DFT results

* AgMg6ScS8 in Fm-3m: derived from HSE06, and from the study of doping limits (r2SCAN, against HSE06's band edges) width of the Fermi-level window between the doping limits 0.13 eV
* MgZr$_2$NbCN$_3$ in P4/mmm: a learned potential, on a structure that the potential relaxed and DFT didn't equilibrium volume V$_0$ from ML force field relaxation only (no DFT relaxation) 11.32 Å³ per atom, formation energy from a machine-learning potential on its own relaxed structure without DFT relaxation -1.376 eV atom⁻¹, energy relative to competing phases from a machine-learning potential, on a geometry optimized with the potential but not with DFT 65 meV/atom
* Cs$_3$Mo$_2$N$_5$ in I4$_1$, neutral nitrogen vacancy (VN), N-rich: DFT (r2SCAN) ΔE$_f$ 1.92 eV
* TaIr2 in Cmmm: DFT (r2SCAN) formation enthalpy -0.72 eV atom⁻¹
* WSi2N4 in P63/mmc, C on N's site: the study of a defect (r2SCAN+rVV10, against HSE06's band edges) defect formation energy at mid-gap under the most favorable growth conditions 1.17 eV
* SmBN2 in R-3c: DFT (r2SCAN) calculated density 6.64 g/cm3, ΔE vs. competing phases -31 meV/atom; vs lab value: density 6.65 g/cm³ (rhombohedral, X-ray density, XRD)
* LaAuSn in F-43m: hybrid DFT (HSE06) computed smallest direct gap 0.84 eV, computed fundamental gap including spin–orbit effects 0.16 eV
* SnTaS2 in R-3m: DFT (PBEsol) calculated density 7.35 g/cm3, ΔE vs. competing phases 61 meV/atom, Fermi-level density of states 0.45 per eV per atom; vs lab value: SnTaS2 (P63/mmc): density 7.31 g/cm³ (density from cell, neutron powder diffraction)
* RbHf$_2$Zr$_2$TiN$_6$ in P$\bar{3}$m1: DFT (r2SCAN) relative area of the most exposed facet family in the Wulff construction 67 %, elongation of the equilibrium morphology 1, equilibrium morphology sphericity 0.62, energy of formation of a 5 nm nanocrystal -1.599 eV atom⁻¹
* Nb4Mo7Au6Si20 in I4/mmm: DFT (r2SCAN) K$_0$ 192 GPa
* Sr$_3$Pr$_4$O$_9$ in C2/m: DFT (r2SCAN) (remark: 4f moments left out) net magnetization 0.00 μB per atom
* Sr$_3$Bi$_8$ZnO$_{24}$ in P$\bar{3}$1m: r2SCAN+rVV10 formation enthalpy -1.42 eV atom⁻¹
* Sr7NdAl4Ta4O24 in No. 215: DFT (r2SCAN) calculated density 6.95 g/cm3, ΔE vs. competing phases 38 meV/atom, Fermi-level density of states 0.20 per eV per atom
* CsBe$_8$Hf$_8$Te$_8$ in P2/m, (001) surface plane: r2SCAN+rVV10 work function Φ 2.03 eV
* KCuO in I4$_1$/acd: hybrid DFT (HSE06) computed smallest direct gap 3.20 eV, calculated density 3.29 g/cm3, ΔE vs. competing phases 53 meV/atom; vs lab value: KCuO (KAgO type, I-4m2): density 3.32 g/cm³ (X-ray density)
* post-aragonite SrCO$_3$: r2SCAN+rVV10 calculated density 4.30 g/cm3, ΔE vs. competing phases 78 meV/atom, cohesive energy of the solid 6.05 eV atom⁻¹; vs lab value: SrCO3 (strontianite, Pnma): density 3.72 g/cm³
* W$_3$Al in Pm$\bar{3}$n, (211) surface plane: the study of adsorption in HSE06+D4 (starting from r2SCAN's structures) ΔE$_{ads}$ of H (HSE06-D4) -1.18 eV
* TaAsO$_4$ in Pna2$_1$: a fit to the RPA's screening (on r2SCAN's bands) screening wavenumber 1.34 Å⁻¹
* LaRuSi$_2$ in Cmcm, (130) surface plane: DFT (r2SCAN) surface energy 1.55 J/m2
* AlHfTe3 in P-3m1, no spin: r2SCAN+rVV10 formation enthalpy -0.65 eV atom⁻¹
* AlHf2SbN2 in P63/mmc: DFT (r2SCAN) atomic volume 13.6 Å³ per atom
* NaAgF4 in Cmc21: hybrid DFT (HSE06) computed smallest direct gap 3.65 eV, computed fundamental gap including spin–orbit effects 3.58 eV
* MgHf(BO$_3$)$_2$ in R$\bar{3}$: r2SCANh formation enthalpy -3.09 eV atom⁻¹
* NiIn in Cmcm: DFT (r2SCAN) K$_0$ 111 GPa